DFT results

Within r2SCAN ΔSCF on r2SCAN+rVV10 geometries, a C atom (bonded to F and 2 C, and to Zn of the surface) of intact adsorbed hexafluorobutadiene on bare a-InGaZnO4 surface (coverage 0.86 per nm²) (remark: not checked against measurements; one small patch, and a learned potential made the glass; a bond of the surface opens) is found to have a core-level C 1s binding-energy shift (relative to C bonded to 2 C and F in gaseous C4F6) of -2.14 eV, an initial-state part of the C 1s shift (relative to C bonded to 2 C and F in gaseous C4F6) of -0.25 eV and a final-state (screening) part of the C 1s shift (relative to C bonded to 2 C and F in gaseous C4F6) of -1.89 eV.
Within a collision-limit estimate on CCSD(T)//PBE0-D3(BJ), the gas-phase reaction Ir(allyl)(C2H4)2 → Ir(allyl)(C2H4) + C2H4 (remark: not checked against measurements) is found to have a log10 of an upper bound on the high-pressure rate constant in s⁻¹ at 200 °C of 2.2, a log10 of an upper bound on the high-pressure rate constant in s⁻¹ at 300 °C of 5.1 and a log10 of an upper bound on the high-pressure rate constant in s⁻¹ at 400 °C of 7.1.
gaseous B(OEt) (name: ethoxoboron) was studied in ωB97M-V//ωB97X-D3(BJ), where its spin multiplicity of the ground state equals 1.
Within PBE0-D3(BJ)//ωB97X-D3(BJ), the gas-phase ion-pair dissociation e⁻ + AsOBr2 → AsBr2⁺ + O⁻ + e⁻ (remark: not checked against measurements) is found to have a thermochemical threshold at 0 K of 10.34 eV.
Within r2SCAN, an O atom (bonded to 3 In; 3.70 Å from the defect) at interstitial H (charge -1; as H on metal; nearest metals In at 1.8 Å, In at 2.0 Å, In at 3.1 Å, In at 3.4 Å and In at 3.4 Å) in amorphous In2O3 (a-In2O3) (remark: such values missed their lab check; a learned potential made the glass; usually not the lowest form at this charge; includes a lasting rearrangement of the glass) is found to have a ¹⁷O C_Q of 3.93 MHz and an asymmetry parameter η of the electric field gradient tensor of 0.71.
Within one-shot HSE06 on r2SCAN+rVV10 orbitals and geometries, an unsupported (110) nanosheet comprising 8 cationic layers of m-HfO2 (P21/c) (at +3% biaxial strain, bare) (remark: not checked against measurements; the k-mesh can miss a band edge) is found to have a bulk-referenced electron affinity (average of the two surfaces) of 1.12 eV.
Within rev-vdW-DF2, the band of the bend of SiH bonded to three Si (2 modes per cell) at the reacting site after the step Si2H6(g) → Si2H5* + H* (at two bonded surface atoms (bare Si and bare Si)) on Si(110) slab with H atoms on the remaining surface sites (1.3 nm² cell) (remark: the product may have lower forms) is found to have an intensity-weighted average harmonic wavenumber of 612 cm-1.
Within scalar-relativistic CCSD(T), a pair of neutral S and Br atoms in vacuum (lowest electronic state found, head-on collision, by centre-of-mass energy) (remark: not checked against measurements) is found to have a closest-approach distance at 1000 eV of 0.520 Å.